## Si–N bond cleavage by HF together with H3O⁺ in the silicon nitride cluster model Si(NH2)3-N(SiH3)2 in aqueous solution, associative mechanism, 3 additional explicit waters, preformed etchant complex at 1 mol/L
DLPNO-CCSD(T)/CBS//B3LYP-D4 plus ωB97M-V/SMD solvation results
remark: this method missed its lab check; in ωB97M-V/SMD it lies below a neighboring minimum, so is no barrier from that side
Gibbs free energy of TS2 (2 H transfers) relative to the separated reactants at 25 °C: -36.2 kJ mol⁻¹
G(TS3, H transfer) − G(isolated reactants) at 25 °C: -88.2 kJ mol⁻¹

## HfO2:Ti (Pca2₁, Ti on 12.5% of cation sites), (001)-oriented film at +2% biaxial strain, single Hf28Ti4O64 special quasirandom structure
r2SCAN+rVV10 results
ρ: 9.599 g/cm³
effective polar phonon frequency: 254 cm⁻¹

## C2H5* → C2H4* + H* on Al/Sc-terminated Al3Sc(111)
RPBE//rev-vdW-DF2 results
remark: not checked against measurements
reaction energy E_rxn, non-interacting separate adsorbates: 0.17 eV

## interstitial C at the Σ5 (310)[001] symmetric tilt grain boundary in θ-CuAl2, 1 solute atom per 0.91 nm²
DFT (r2SCAN) results
remark: not checked against measurements
Rice-Wang change in work of separation per solute atom, solute left in its as-cleaved position (negative if embrittling): -0.35 eV
change in work of separation per unit area (solute left in its as-cleaved position): -0.06 J/m²
energy to move an interstitial solute from bulk CuAl2 to the free surface, solute as found on cleavage (negative if bound): -0.64 eV

## gaseous Al(CF3), name: (trifluoromethyl)aluminium
ωB97X-D3(BJ) results
distance between the aluminum and carbon atoms: 2.094 Å

## second transition state in the aqueous cleavage of the Si-N bond of Si(NH2)3-NHSi(NH2)3 (a cluster model of silicon nitride) by water, 3 further explicit waters, in pure water, associative path; at this point: 2 H transfers
ωB97M-V/SMD//B3LYP-D4 results
Si(central)–N(leaving) Wiberg index: 0.52
net atomic charge of the silicon centre from intrinsic atomic orbitals: 1.70 e
leaving N atom charge (IAO): -1.04 e

## gaseous Ni(NH3), name: amminenickel
ωB97X-D3(BJ) results
remark: a ground state's spin is unsure
distance between the nickel and nitrogen atoms: 2.030 Å

## gaseous ZrCpBr2, name: dibromo(cyclopentadienyl)zirconium
PBE0-D3(BJ)//ωB97X-D3(BJ) results
remark: not checked against measurements
ionization energy without geometry relaxation: 6.89 eV
adiabatic ionization energy: 6.82 eV
E(neutral) − E(anion) with both at the neutral equilibrium geometry: 0.80 eV

## A15 Mo3Si (space group #223)
RPBE results
relaxed volume difference with respect to the rev-vdW-DF2 value: 2.2 %

## ferroelectric orthorhombic (Pca2_1) Hf0.25Zr0.75O2 with 6.25% uncompensated oxygen vacancies (per O site), zero stress, single Zr24Hf8O60 SQS, single domain, axis 1 ∥ long axis, axis 3 ∥ P (fluorite reference)
DFT (PBEsol) results
remark: not checked against measurements
e33 piezoelectric coefficient: -2.06 C m⁻²
e31 piezoelectric coefficient: -1.25 C m⁻²
e32 piezoelectric coefficient: -1.63 C m⁻²
e15 piezoelectric coefficient: -0.22 C m⁻²
e24 piezoelectric coefficient: 0.68 C m⁻²

## amorphous ternary oxide containing gallium and zinc in a mole ratio of 1 to 1, O atom (neighbours Ga at 1.90 Å (which has 3 O), Zn at 1.99 Å (4 O), Zn at 2.04 Å (4 O), Zn at 2.13 Å (4 O); 3.44 Å from the defect) at an O vacancy (charge +1; the missing O was bonded to 1 Ga and 3 Zn; nearest metals Ga at 1.9 Å, Zn at 2.5 Å, Zn at 2.6 Å, Zn at 2.7 Å and Ga at 3.6 Å)
DFT (r2SCAN) results
remark: not checked against measurements; a learned potential made the glass; this form is never the stable one in HSE06
¹⁷O Fermi contact term: -77.0 MHz
smallest-magnitude ¹⁷O A-tensor principal component: -64.0 MHz
¹⁷O HFC tensor principal value of intermediate magnitude: -64.0 MHz
¹⁷O hyperfine principal value (largest in magnitude): -102 MHz

## the aqueous equilibrium [MoO3(OH)]⁻ + C3H4O4 ⇌ [MoO2(C3H2O4)(OH)(H2O)]⁻, ligand, in any protonation state: malonate
PBE0-D3(BJ)/SMD//B3LYP-D4 with no outer waters results
remark: not checked against measurements, and ωB97M-V/SMD's mean absolute error on binding constants is 8.1 log units
log Keq at 25 °C: -0.2